{"compound": "reaction Rh(EtCp)(cod)* → Rh(cyclo[CH2CH2CHCHCH2CHCHCH])(EtCp)* + H* on Rh(111) precovered with 7.6 O per nm²", "system": "1.57 nm² cell, cod: 1,5-cyclooctadiene", "method": "harmonic transition-state theory on optB88-vdW//rev-vdW-DF2", "remark": "the same calculation in rev-vdW-DF2 missed its lab check on clean surfaces' barriers; includes a transfer of charge that depends on the cell, and is probably overstated; the layer has a lower arrangement that the search missed; the layer rearranges into a higher form than its reference, and a lower one may exist; the search may have missed a lower arrangement of the layer; may be too fast, as any rise to the separated fragments isn't counted", "log10(k_f/s⁻¹) at 200 °C": 2.5, "log10(k_f/s⁻¹) at 300 °C": 4.2, "log10(k_f/s⁻¹) at 400 °C": 5.4}
{"compound": "the reaction N(CH3)2* → CH3NCH2* + H* on Si-terminated Mo5Si3(110)", "method": "harmonic transition-state theory on RPBE//rev-vdW-DF2", "log10(k_f/s⁻¹) at 200 °C": -0.4, "log10(k_f/s⁻¹) at 300 °C": 2.0, "log10(k_f/s⁻¹) at 400 °C": 3.7, "log10 of the site-normalized backward rate constant in s⁻¹ at unit coverages, 300 °C": 0.7}
{"compound": "the reaction cyclo[CH(Si)CHCHCHCH]* → (Cp)* + Si* on Ni/Si-terminated NiSi(010) (axes b < a < c)", "method": "harmonic transition-state theory on optB88-vdW//rev-vdW-DF2", "remark": "the same calculation in rev-vdW-DF2 missed its lab check on barriers", "log10(k_f/s⁻¹) at 200 °C": 9.0, "log10(k_f/s⁻¹) at 300 °C": 9.9, "log10(k_f/s⁻¹) at 400 °C": 10.4, "log10 of the site-normalized backward rate constant in s⁻¹ at unit coverages, 300 °C": 7.3}
{"compound": "N2H4* dissociation to NH2NH* + H* at the (111) surface of platinum", "method": "harmonic transition-state theory on r2SCAN+rVV10//rev-vdW-DF2", "remark": "the same calculation in rev-vdW-DF2 missed its lab check on barriers", "log10(k_f/s⁻¹) at 200 °C": 5.5, "log10(k_f/s⁻¹) at 300 °C": 6.6, "log10(k_f/s⁻¹) at 400 °C": 7.4, "log10 of the site-normalized backward rate constant in s⁻¹ at unit coverages, 300 °C": 4.4, "log10 of the reactive sticking probability at 300 °C": 0.0}
{"compound": "reaction Si2Cl6* → 2 SiCl3* on Co/Si-terminated CoSi(100) precovered with 1.9 (EtCp) per nm²", "system": "1.56 nm² cell", "method": "harmonic transition-state theory on RPBE//rev-vdW-DF2", "remark": "the barrier may be far too high, as the top wasn't joined to the reactant; no saddle, as the path falls straight to the products; may be too fast, as any rise to the separated fragments isn't counted; the reactant is unbound in this method, so this means little", "log10(k_f/s⁻¹) at 200 °C": -4.9, "log10(k_f/s⁻¹) at 300 °C": -2.0, "log10(k_f/s⁻¹) at 400 °C": 0.0}
{"compound": "the reaction Hf(HN(CH3)2)CpN* → HfCpN* + HN(CH3)2* on Hf/N-terminated HfN(100)", "method": "harmonic transition-state theory on RPBE//rev-vdW-DF2", "log10(k_f/s⁻¹) at 200 °C": 6.2, "log10(k_f/s⁻¹) at 300 °C": 7.4, "log10(k_f/s⁻¹) at 400 °C": 8.2, "log10 of the site-normalized backward rate constant in s⁻¹ at unit coverages, 300 °C": 5.4}
{"compound": "CH3CH(CH3)OH* → CH3CH(CH3)O* + H* on Ir(111) precovered with 7.8 Cl/nm²", "system": "1.03 nm² cell", "method": "harmonic transition-state theory on RPBE//rev-vdW-DF2", "remark": "the layer rearranges into a higher form than its reference, and a lower one may exist; the barrier may be too high, as the path starts above the reactants' lowest state; the search may have missed a lower arrangement of the layer; may be too fast, as any rise to the separated fragments isn't counted; the reactant is unbound in this method, so this means little", "log10(k_f/s⁻¹) at 200 °C": -1.2, "log10(k_f/s⁻¹) at 300 °C": 1.3, "log10(k_f/s⁻¹) at 400 °C": 3.0}
{"compound": "OH dissociation (OH* → H* + O*) on Mo3Si(110), Si terminated, at an Si precoverage of 17.7 per nm²", "system": "1.35 nm² cell", "method": "harmonic transition-state theory on optB88-vdW//rev-vdW-DF2", "remark": "the same calculation in rev-vdW-DF2 missed its lab check on clean surfaces' barriers; the search may have missed a lower arrangement of the layer; the barrier may be too low, as DFT didn't follow the whole path", "log10(k_f/s⁻¹) at 200 °C": 5.4, "log10(k_f/s⁻¹) at 300 °C": 6.7, "log10(k_f/s⁻¹) at 400 °C": 7.6}
{"compound": "reaction RuCp2* → Ru(Cp)* + (Cp)* on Ru(10-15) precovered with 8.9 O per nm²", "system": "1.69 nm² cell", "method": "harmonic transition-state theory on rev-vdW-DF2", "remark": "this method missed its lab check on clean surfaces' barriers; the layer rearranges into a higher form than its reference, and a lower one may exist; an adsorbate's ring lies on the surface, and has nearly left its metal; the layer has a lower arrangement that the search missed; the search may have missed a lower arrangement of the layer; may be too fast, as any rise to the separated fragments isn't counted", "log10(k_f/s⁻¹) at 200 °C": 9.1, "log10(k_f/s⁻¹) at 300 °C": 9.9, "log10(k_f/s⁻¹) at 400 °C": 10.5}
{"compound": "MoBr4* dissociation into MoBr3* and Br* on the Si-terminated (112) surface of tetragonal MoSi2 with 5.6 preadsorbed I atoms per nm²", "system": "1.24 nm² cell", "method": "harmonic transition-state theory on r2SCAN+rVV10//rev-vdW-DF2", "remark": "the same calculation in rev-vdW-DF2 missed its lab check on clean surfaces' barriers; the surface itself rearranges; the layer rearranges into a higher form than its reference, and a lower one may exist; the search may have missed a lower arrangement of the layer; may be too fast, as any rise to the separated fragments isn't counted", "log10(k_f/s⁻¹) at 200 °C": 0.2, "log10(k_f/s⁻¹) at 300 °C": 2.3, "log10(k_f/s⁻¹) at 400 °C": 3.8, "log10 of the probability of reaction per impinging gas molecule at 300 °C, provided the layer does not block it": -15.9}
{"compound": "RuHF4(a) → RuF4(a) + H(a) on RuAl(110)-Al/Ru", "method": "harmonic transition-state theory on rev-vdW-DF2", "remark": "this method missed its lab check on barriers", "log10(k_f/s⁻¹) at 200 °C": 12.3, "log10(k_f/s⁻¹) at 300 °C": 12.6, "log10(k_f/s⁻¹) at 400 °C": 12.8, "log10 of the site-normalized backward rate constant in s⁻¹ at unit coverages, 300 °C": 6.1}
{"compound": "reaction Si3H8* + Cl* → SiH3SiH2SiH2* + HCl* on Si-terminated IrSi(011) (axes b < a < c) precovered with 7.6 Cl per nm²", "system": "1.57 nm² cell", "method": "harmonic transition-state theory on rev-vdW-DF2", "remark": "this method missed its lab check on clean surfaces' barriers; the layer rearranges into a higher form than its reference, and a lower one may exist; may be too fast, as any rise to the separated fragments isn't counted", "log10(k_f/s⁻¹) at 200 °C, per site at unit coverages": -3.7, "log10(k_f/s⁻¹) at 300 °C, per site at unit coverages": -1.2, "log10(k_f/s⁻¹) at 400 °C, per site at unit coverages": 0.5}
{"compound": "reaction MoCp2Cl2* → MoCp2Cl* + Cl* on Mo(110) precovered with 9.1 NH per nm²", "system": "1.75 nm² cell", "method": "harmonic transition-state theory on RPBE//rev-vdW-DF2", "remark": "the layer rearranges into a higher form than its reference, and a lower one may exist; an adsorbed state may be short-lived; the layer has a lower arrangement that the search missed; may be too fast, as any rise to the separated fragments isn't counted; the reactant is unbound in this method, so this means little", "log10(k_f/s⁻¹) at 200 °C": 11.8, "log10(k_f/s⁻¹) at 300 °C": 12.0, "log10(k_f/s⁻¹) at 400 °C": 12.2}
{"compound": "the reaction Ni(Me-amd)2* → Ni(Me-amd)* + Me-amd* on Al-terminated NiAl(100)", "system": "Me-amd: N,N'-dimethylacetamidinate", "method": "harmonic transition-state theory on optB88-vdW//rev-vdW-DF2", "remark": "the same calculation in rev-vdW-DF2 missed its lab check on barriers", "log10(k_f/s⁻¹) at 200 °C": 11.0, "log10(k_f/s⁻¹) at 300 °C": 11.3, "log10(k_f/s⁻¹) at 400 °C": 11.5, "log10 of the site-normalized backward rate constant in s⁻¹ at unit coverages, 300 °C": 2.1, "log10 of the reactive sticking probability at 300 °C": 0.0}
{"compound": "HfSi(210) surface reaction SiFI2* → SiI2* + F* (Si-terminated slab, cell edges b < c < a)", "method": "harmonic transition-state theory on rev-vdW-DF2", "remark": "this method missed its lab check on barriers", "log10(k_f/s⁻¹) at 200 °C": 5.5, "log10(k_f/s⁻¹) at 300 °C": 6.7, "log10(k_f/s⁻¹) at 400 °C": 7.6, "log10 of the site-normalized backward rate constant in s⁻¹ at unit coverages, 300 °C": 4.8}
{"compound": "reaction Al(EtCp)(CH3)2* → Al(CH3)2* + (EtCp)* on Al/Ir-terminated IrAl(110)", "method": "harmonic transition-state theory on optB88-vdW//rev-vdW-DF2", "remark": "the same calculation in rev-vdW-DF2 missed its lab check on barriers; an adsorbate's ring lies on the surface, and has nearly left its metal", "log10(k_f/s⁻¹) at 200 °C": 8.9, "log10(k_f/s⁻¹) at 300 °C": 9.7, "log10(k_f/s⁻¹) at 400 °C": 10.3}